First-principles data

Task: estimate the PET-OMAD-S (machine-learned potential) result for AgNaClBr (No. 160).
Answer: formation energy -1.06 eV/atom

Q: What does revPBE+D3(BJ) give for wurtzite zinc monoselenide (remark: doubtful: it includes the strain energy of another functional's geometry)?
A: The formation energy is -0.62 eV/atom.
In experiments on ZnSe (F-43m), the formation enthalpy is -163 kJ/mol (298 K).

Q: What does r2SCAN give for Bi3MgLi4 (No. 139)?
A: The formation energy is -0.36 eV/atom.

Q: What does TPSS give for Mo2ReO9 (No. 164) (remark: doubtful: it includes the strain energy of another functional's geometry)?
A: The formation energy is -1.75 eV/atom.

Task: estimate the SevenNet-0 (machine-learned potential) result for potassium aluminium tetrafluoride (KAlF4) (No. 119).
Answer: formation energy -3.24 eV/atom

Q: What does SevenNet-0 (machine-learned potential) give for ordered SnSe0.25S0.75 (No. 221)?
A: The formation energy is -0.40 eV/atom.

Q: What does PBE+D3(BJ) give for ordered In0.5Ga0.5S (No. 186)?
A: The formation energy is -0.62 eV/atom.

Q: What does PBE+D3(BJ) give for a sheet of TlGaSeTe (P3m1) (1 layer)?
A: The formation energy is -0.15 eV/atom.

Task: estimate the PBEsol result for Mo2Nb2Hf2C5 (No. 8).
Answer: formation energy -0.60 eV/atom

Q: What does PET-OMAD-S (machine-learned potential) give for Ba2CaNBi (P4/mmm)?
A: The formation energy is -0.86 eV/atom.

Task: estimate the PBEsol result for ordered AlSb0.875As0.125 (No. 42).
Answer: formation energy -0.14 eV/atom

Q: What does PBE give for ordered Hf0.5Ti0.5N (No. 187)?
A: The formation energy is -1.64 eV/atom.

Task: estimate the PBE result for Ti2CN (No. 123) (remark: doubtful: it includes the strain energy of another functional's geometry).
Answer: formation energy -1.34 eV/atom

Task: estimate the PBEsol result for TaTiC2 (No. 10).
Answer: formation energy -0.86 eV/atom

Task: estimate the PBE result for AlNb2TaCN3 (No. 25).
Answer: formation energy -0.80 eV/atom

Q: What does PBE give for InAg2 (No. 166)?
A: The formation energy is 0.03 eV/atom.

Task: estimate the r2SCAN+rVV10 result for Al2GaScO6 (No. 146) (remark: doubtful: it includes the strain energy of another functional's geometry).
Answer: formation energy -3.20 eV/atom

Task: estimate the PBE result for MgZnSe2 (R3m) (remark: doubtful: it includes the strain energy of another functional's geometry).
Answer: formation energy -0.97 eV/atom

Task: estimate the LDA result for α-trisilicon tetranitride (remark: doubtful: it includes the strain energy of another functional's geometry).
Answer: formation energy -1.62 eV/atom
As measured, Si3N4 (P31c) has a formation enthalpy of -828.9 kJ/mol (α).

Q: What does PBEsol give for Zn2Mg2Cd4Se3Te5 (No. 6)?
A: The formation energy is -0.56 eV/atom.

Q: What does PBEsol give for ordered In0.25Al0.75N (No. 156)?
A: The formation energy is -1.06 eV/atom.

Q: What does PBE give for V2TiHfO8 (No. 1) (remark: doubtful: it includes the strain energy of another functional's geometry)?
A: The formation energy is -2.83 eV/atom.

Q: What does PET-OMAD-S (machine-learned potential) give for GaAl2In3Sb6 (No. 5)?
A: The formation energy is -0.09 eV/atom.

Q: What does PBEsol give for CrTi3N4 (No. 12)?
A: The formation energy is -1.58 eV/atom.

Task: estimate the PBE+D2 result for Al3YN4 (No. 47).
Answer: formation energy -1.19 eV/atom

Task: estimate the PBE+D3(BJ) result for ordered In0.5Al0.5Te (No. 187).
Answer: formation energy -0.26 eV/atom

Task: estimate the r2SCAN result for ordered InSe0.5S0.5 (No. 164) (remark: doubtful: it includes the strain energy of another functional's geometry).
Answer: formation energy -0.69 eV/atom

Q: What does PBE give for beta-Y2Si2O7 (C2/m)?
A: The formation energy is -3.22 eV/atom.

Task: estimate the r2SCAN result for MoW2Si6 (No. 21) (remark: doubtful: it includes the strain energy of another functional's geometry).
Answer: formation energy -0.30 eV/atom

Q: What does MACE-MPA-0 (machine-learned potential) give for a sheet of TiSnSe4 (Pmn21) (1 layer) (remark: doubtful: it includes the strain energy of another functional's geometry)?
A: The formation energy is -0.69 eV/atom.

Q: What does PET-MAD-S 1.6 (machine-learned potential) give for ordered Al0.75In0.25As (No. 215)?
A: The formation energy is -0.54 eV/atom.

Task: estimate the rev-vdW-DF2 result for SnPtSe4 (P2/m).
Answer: formation energy -0.38 eV/atom